* amorphous InGaZnO4 of low density (5.24 g/cm³), Zn atom (neighbours O at 1.91, 1.96, 1.97 and 2.17 Å; nearest metal Zn at 3.02 Å; 2.62 Å from the defect) at interstitial H (charge +1; as a hydroxyl; nearest metals Zn at 2.4 Å, In at 2.6 Å, Zn at 2.6 Å, Zn at 2.8 Å and In at 2.9 Å): DFT-r2SCAN (remark: such values missed their lab check; a learned potential made the glass) quadrupole coupling C_Q of ⁶⁷Zn 28.7 MHz, field-gradient asymmetry η 0.26